| Crystal | Symmetry | Case | Method | Distance from cesium to the furthest atom in its first coordination sphere [Å] | ε<sub>⊥</sub> (normal to the (001) plane) [%] |
|---|---|---|---|---|---|
| ordered CsSnCl<sub>2.5</sub>I<sub>0.5</sub> | Amm2 | +2% biaxial strain in the (001) plane | DFT-HSE06 | 3.969 | -0.903 |